First-principles data

* CrO4Ti in Cmmm, no. 65: DFT (PBE) volume 10.2 Å³/atom
* Ti3Co in Pm-3m: RPBE volume 15.5 Å³/atom
* CoCu in C2/m, no. 12: MACE-MPA-0 (machine-learned potential) volume 11.5 Å³/atom
* AsBr3Y2 in P4/mmm, no. 123: MACE-MPA-0 (machine-learned potential) volume 31.3 Å³/atom
* Zn2STe in P-4m2: PET-OMAD-S (machine-learned potential) volume 23.4 Å³/atom
* NbW2Mo in Cmm2: DFT (PBEsol) volume 16.0 Å³/atom
* berndtite (stannic sulfide) in P-3m1, no. 164: PBE+D3(BJ) volume 22.4 Å³/atom
* PtS8SnZr2 in C2/m, no. 12: CHGNet 0.3.0+D3(BJ) (machine-learned potential) volume 20.8 Å³/atom
* ordered LiTa0.25Nb0.75O3 in R3, no. 146: DFT (PBE) volume 10.9 Å³/atom
* TaNb2W3C5 in Cm: DFT (PBEsol) volume 11.5 Å³/atom
* ordered Sc0.5In0.125Ga0.25Al0.125N in Cm, no. 8: DFT (PBEsol) volume 10.6 Å³/atom
* ordered Sc0.5Al0.5N in P4/mmm, no. 123: r2SCAN+D3(BJ)-ATM volume 9.9 Å³/atom
* SnPb5S4Se2 in Cmmm: DFT (PBE) volume 28.0 Å³/atom
* Hf2Ta3C5 in Immm: DFT (PBEsol) volume 11.4 Å³/atom
* In5P2As3 in R3m: PET-MAD-S 1.6 (machine-learned potential) volume 27.3 Å³/atom
* ordered Sn0.5Si0.25Ge0.25O2 in Imm2, no. 44: DFT (PBEsol) volume 10.4 Å³/atom